Computed values

When a surface W atom (bonded to 10 W, and to C and Ru of the adsorbate; 0.1 Å above the adsorbate-free surface's top heavy atom) beside intact adsorbed Ru(EtCp)2 on pristine tungsten (110) substrate (adsorption density 0.88 nm⁻²) is calculated with r2SCAN ΔSCF on r2SCAN+rVV10 geometries (remark: its lab check passed, but had no case like this; partly dissociated, with a bond stretched by over 18%), the binding energy of the W 4f7/2 photoemission line (zero at the Fermi level, calibrated using one measured line) is 31.34 eV, the E_B(W 4f7/2) − E_B(substrate W 4f7/2) is -0.05 eV, the initial-state contribution to the W 4f7/2 core-level shift relative to the substrate peak is 0.04 eV and the core-hole screening contribution to the W 4f7/2 BE shift relative to the substrate signal is -0.09 eV. We ran r2SCAN ΔSCF on a W atom (bonded to 1 N at 1.97 Å, 1 O at 2.09 Å and 8 W at 2.75 to 3.29 Å; bonded to the added N; in the electrode's outer plane) at interstitial N (1.7 Å into the monoclinic HfO2(010) from the electrode's outer plane) in a stack of monoclinic HfO2(010) between W(110) electrodes with 5.6 more O per nm² (remark: atoms' shifts narrowly missed their lab check; one small model of the interface; atoms move off their sites) and found that its tungsten 4f7/2 photoelectron binding energy E_b below the Fermi level, calibrated to one experimental reference line is 31.36 eV and its W 4f BE shift vs. the mean BE inside the defect-free electrode is 0.27 eV.